First-principles data

cubic Y₂IrRh (Fm3̄m) | PBEsol | V/N: 19.4 Å³ per atom
cubic ordered CoGa₀.₅Al₀.₅ (Fm3̄m) | PET-OMAD-S (machine-learned potential) | bulk modulus: 182 GPa
rhombohedral CaAl₂TiO₆ (R3̄) | PET-OMat-S (machine-learned potential) (remark: without LO-TO splitting) | top zone-centre optical mode: 648 cm^-1
rhombohedral Ba₂MgCu (R3m) | MACE-MPA-0 (machine-learned potential) | Hill-averaged shear modulus GH: 5.62 GPa | modulus of elasticity (Hill average): 14.18 GPa | stiffness matrix element C11: 18.56 GPa | stiffness matrix element C12: 7.34 GPa | stiffness matrix element C13: 5.17 GPa | stiffness matrix element C33: 17.08 GPa
HfSn4Se9Te (P3m1) | optB88-vdW | V/N: 27.6 Å³ per atom
WPd2 (Immm), +1% biaxial strain in the (001) plane | HSE06 (remark: without LO-TO splitting) | top zone-centre optical mode: 229 cm^-1
Ta2NbC3 (Immm) | SG4 | D(E) averaged from about 0.2 eV below to about 0.2 eV above EF: 0.310 states/eV per atom
orthorhombic In₂S (Cmcm) | PET-OMat-S (machine-learned potential) (remark: without LO-TO splitting) | top zone-centre optical mode: 138 cm^-1
KMg4As3 (R-3m) | r²SCAN+D3(BJ) | formation energy from the elements: -0.80 eV atom⁻¹
Li2MgHgN2 (R3m) | PET-OMat-S (machine-learned potential) | formation energy from the elements: -0.17 eV atom⁻¹
monoclinic Li₃BiSe₃S (Cm) | LDA | lowest zone-center optical phonon frequency (negative if imaginary): 37.99 cm^-1
MoGeO2 (C2/m), -2% biaxial strain in the (010) plane | r2SCAN | V/N: 11.4 Å³ per atom